DFT results

According to isotropic Eliashberg theory in PBEsol, tetratin triphosphide in R-3m, no. 166 has a superconducting temperature by isotropic Eliashberg theory of 0.2 K.